DFT results

1. vacancy of O at the 180° domain wall on (11-20) in R3c LiNbO3, Y-type wall, q = +2, defect at (0.625, 0.875, 0.25) in the rhombohedral cell of the paraelectric parent, 82 Å² of wall per defect: HSE06 on r2SCAN+rVV10 geometries (remark: not checked against measurements; uncorrected for its images' field, which can attract the wall) defect–wall interaction energy, with attraction counted as positive 0.174 eV, absolute domain-to-domain energy difference of the defect 0.032 eV
2. Ti3AlC(001)/a-HfO2/Ti3AlC(001) stack, Al atom (bonded to 7 Ti at 2.68 to 2.92 Å and 1 Hf at 2.75 Å; 3.8 Å from the defect's centre; 0.3 Å into the electrode from the electrode's outer plane) at Si on Hf's site (3.2 Å into the amorphous HfO2 from the electrode's outer plane) in a stack: PBEsol ΔSCF on r2SCAN geometries (remark: atoms' shifts narrowly missed their lab check; one small model of the interface; the stack's own moments are left out; the frozen core made Al's shifts 12% off in test molecules) Al 2p core-level shift (CLS) referenced to the mean binding energy within the electrode in the absence of the defect -0.55 eV, Al 2p core-level shift in the initial-state approximation, relative to the average for atoms inside the electrode in the absence of the defect -0.38 eV, Al 2p CLS, final-state part (ref. electrode interior mean, no defect) -0.17 eV
3. amorphous In-Ga-Zn-O (In:Ga:Zn = 1:1:2), In atom (bonded to 6 O; 3.39 Å from the defect) at an O vacancy (charge 0; the missing O was bonded to 1 In, 1 Ga and 2 Zn; nearest metals Ga at 1.7 Å, Zn at 1.7 Å, In at 1.8 Å, Zn at 2.3 Å and In at 3.4 Å): r²SCAN (remark: not checked against measurements; a learned potential made the glass; with the core hole its sign may differ) In 1s binding energy shift in the initial-state approximation, relative to the In mean in the pristine film 0.01 eV, In 1s BE shift (initial state only, same atom, defective minus pristine) 0.12 eV
4. CH3NC(CH3)NCH2 on Al/Sc-terminated Al3Sc(111): rev-vdW-DF2 (remark: this method missed its lab check) surface binding energy of the adsorbate, Eb (negative if bound) -3.09 eV, ΔE_form with CH4, NH3 and H2 gases as the energy reference 3.05 eV